{"compound": "HgZn4Se5", "space_group": "I-4", "method": "r2SCAN+rVV10", "shear modulus of elasticity [GPa]": 26, "Young's modulus of elasticity [GPa]": 68}
{"compound": "Al2IrMn", "space_group": "P4/mmm, No. 123", "system": "(110) facet", "method": "r²SCAN", "work function [eV]": 4.70}
{"compound": "CdNaGeAs2", "space_group": "P-1, No. 2", "method": "r²SCAN", "V/N [A^3/atom]": 24.6}
{"compound": "RhSrLi2", "space_group": "Pmmn, No. 59", "method": "r²SCAN", "density [g/cc]": 4.09, "energy relative to competing phases [meV/atom]": 37, "E_coh [eV per atom]": 2.70, "Fermi-level density of states [per eV per atom]": 0.47}
{"compound": "MgTe2O5", "space_group": "Pbcn", "method": "r2SCAN+rVV10", "remark": "with most of the surface rearranged", "elongation of the Wulff shape": 1.08, "equilibrium morphology flatness": 1.39, "dominant facet family's share of the equilibrium crystal shape (ECS) area [%]": 57, "weighted surface energy of the Wulff shape [J/m²]": 0.63, "energy of formation for a particle 5 nanometres in size [eV per atom]": -1.580, "sphericity (Wulff construction)": 0.911}
{"compound": "NiCo4", "space_group": "I4/m, No. 87", "system": "(231) facet", "method": "r²SCAN", "work function [eV]": 4.64}
{"compound": "Sn8CdPb7Te16", "space_group": "Cm, No. 8", "system": "spin polarisation off", "method": "HSEsol", "E_f [eV per atom]": -0.35}
{"compound": "Al2Ba3P4", "space_group": "Pnma, No. 62", "method": "HSE06", "calculated electronic band gap [eV]": 2.02}
{"compound": "MoCr7", "space_group": "R-3m", "system": "no spin", "method": "r²SCAN", "density [g/cc]": 8.01, "E_coh [eV per atom]": 3.47, "Fermi-level density of states [per eV per atom]": 0.623}
{"compound": "Ga4SrO7", "space_group": "C2/c, No. 15", "system": "N at an interstitial site", "method": "r²SCAN", "remark": "with one O atom pushed out of its site", "N–host binding energy for a single guest atom [eV]": -3.43, "relaxation volume of one N interstitial [Å³]": 6.4}
{"compound": "MgCaF4", "space_group": "C2/c, No. 15", "method": "r²SCAN", "depth of the in-gap state of the self-trapped hole [eV]": 4.83, "self-trapping energy of the hole polaron [eV]": 1.867}
{"compound": "MgZnFe2Ti2(PO4)6", "space_group": "R3", "method": "r2SCAN+U", "B0 [GPa]": 142}
{"compound": "Hf2Se", "space_group": "P63/mmc", "system": "interstitial O", "method": "r²SCAN", "O–host binding energy for a single guest atom [eV]": 5.40, "relaxation volume of one O interstitial [Å³]": 6.6, "net cell magnetic moment change ΔM for one added O atom [μB]": 0.00}
{"compound": "Cu2GeTe2Se", "space_group": "Cmc2_1, No. 36", "method": "the study of doping limits (r2SCAN, against HSE06's band edges)", "upper limit of the Fermi level under n-type doping, measured down from the CBM [eV]": 0.00, "p-type dopability limit above the valence band edge [eV]": -0.55}
{"compound": "Ba3Sb2S7", "space_group": "P1", "method": "HSE06", "calculated electronic band gap [eV]": 2.35}
{"compound": "Fe8Co2Si", "space_group": "C2/m", "method": "r²SCAN", "magnetic moment per atom [μB per atom]": 2.21}